CuGe2Ir [#58], (010) face, 6.6 Å film
functional: DFT-PBEsol
surface energy γ: 1.38 J/m^2

ordered SnS0.5Se1.5 [#6], sheet, 1 layer
functional: PBEsol+D3
remark: doubtful
E_vac − E_CBM: 5.27 eV

Hg2SeTe [R3m], (11-20) surface, 6.7 Å film
functional: PBE+D3
ionization potential (IP): 4.96 eV

PdNiGe2 [Pmn21], (100) surface, 5.3 Å film
functional: DFT-PBEsol
work function Φ: 4.43 eV